PET-MAD-S 1.6 (machine-learned potential) run on AlZnZr (space group I4mm, #107) finished: bulk modulus B0 = 98 GPa
HSE06 run on CNRu2W2 (space group I-4m2, #119) (remark: doubtful: it includes the strain energy of another functional's geometry) finished: formation energy = 0.25 eV atom⁻¹
vdW-DF3-opt1 run on Mg2YSnN (space group P4/mmm) (remark: doubtful: it includes the strain energy of another functional's geometry) finished: formation energy = -0.92 eV atom⁻¹
WC run on AgCuTi4 (space group Cmmm, #65) finished: calculated VBM–CBM gap = 0.00 eV
MACE-MPA-0 (machine-learned potential) run on NaBZrO4 (space group I-4) (remark: without LO-TO splitting) finished: highest phonon wavenumber at q = 0 (without LO–TO splitting) = 842 cm^-1
HSE06 run on MoZn4Zr (space group F-43m, #216), biaxial ε∥ = +1%, (111) plane (remark: without LO-TO splitting) finished: highest phonon wavenumber at q = 0 (without LO–TO splitting) = 315 cm^-1
LDA (VWN) run on Ag2BPd6 (space group Fm-3m, #225) (remark: doubtful) finished: D(E) averaged from about 0.2 eV below to about 0.2 eV above EF = 0.449 states/eV per atom
LDA run on AlIrPdZr (space group F-43m, #216) finished: formation energy = -0.86 eV atom⁻¹